Computed values

Formula & Symmetry & System & Theory & Remark & Calculated energy band gap [eV] \\
\hline
SnBi2Sb & C2/m & - & optPBE-vdW & - & 0.0 \\
Ca4FeO5 & I4/m & (001) surface, 9.4 Å film & PBEsol+DMFT & - & 2.3 \\
Sc4RhNi2 & R-3m & - & HSE06 & - & 0.0 \\
Ti5Mn4Cu & P4/mmm & (101) surface, 11.6 Å film & r²SCAN & doubtful & 0.0 \\
Al4Zr2TiO12 & R-3 & - & MS1 & - & 3.6 \\
SrCoSeO6 & P312 & (11-20) surface, 9.7 Å film & HISS & - & 3.5 \\
Mg2LaPt & Cmcm & (010) surface, 5.2 Å film & HSE06 & - & 0.0 \\
Sr2Ni4Mg3Zn3 & Cmmm & - & PBEsol & - & 0.0 \\
PdZn8 & I4/mmm & (110) surface, 11.5 Å film & r2SCAN+SOC & - & 0.0 \\
Hf4Ti2PdSb & Pm & - & LAK & - & 0.0 \\
CsPbI3 & Cmcm & (110) surface, 9.0 Å film & HSE06 & - & 3.3 \\
ZrSn3Se8 & P2/m & - & HSE06+D3 & - & 0.8 \\